{"compound": "Ni2Sb3As", "space_group": "Pm", "method": "r²SCAN", "formation energy per atom [eV per atom]": -0.19}
{"compound": "NiCoMnTe₃", "space_group": "P2₁/m", "method": "r²SCAN+rVV10", "maximum spin moment within an atomic sphere [μ_B]": 3.82}
{"compound": "CaLaCr2O6", "space_group": "Pmn21", "method": "r²SCAN+U", "bandgap pressure coefficient α_P [meV/GPa]": -10.4, "calculated dE_g/d ln V [eV]": 1.99, "calculated dE_g^dir/d ln V [eV]": 1.84, "log-log slope of magnetic moment versus volume": 0.27, "B [GPa]": 191}
{"compound": "YCuPb", "space_group": "P6₃mc", "method": "r²SCAN", "bare intraband plasma frequency ħω_p [eV]": 1.94, "minimum Drude plasma frequency over polarization directions [eV]": 1.31, "lowest plasmon excitation energy [eV]": 13.21, "solar absorptance of an opaque sample [%]": 48, "daylight transmittance of a 10 nm film [%]": 17, "width of the energy range where the principal components of Re ε differ in sign [eV]": 0.00}